In the lab, SrF2 (fluorite, Fm-3m) shows a surface energy of 0.356 J/m² (controlled cleavage). Within LDA, fluorite SrF2 (110) in Fm-3m (10.0 Å thick layer) is found to have an E_surf of 0.7 J/m².

Within revPBE, a (110) slab of roquesite (CuInS2) (7.9 Å thick layer) is found to have an E_surf of 0.4 J/m².

Within PBEsol, Nb2Mo3 (100) in C2/m (19.6 Å thick layer) (remark: doubtful: it includes the strain energy of another functional's geometry) is found to have an E_surf of 3.3 J/m².

V2MnCoSb2 (11-20) in R3m (6.2 Å thick layer) was studied in PBE (remark: doubtful), where its E_surf equals 1.8 J/m².